Calculated properties

* orthorhombic Cs2Sr3Ti4O11F2 [Fmm2, No. 42]: hybrid DFT (HSE06) calculated band gap 2.57 eV
* BiCuSnO2S [P4/nmm]: DD-r2SCANH with spin-orbit coupling calculated band gap 1.23 eV
* monoclinic PuO2(SO4) [C2/m, No. 12]: hybrid DFT (HSE06) calculated band gap 3.51 eV
* orthorhombic GaNb3O9 [Pmc2_1, No. 26]: hybrid DFT (HSE06) calculated band gap 4.05 eV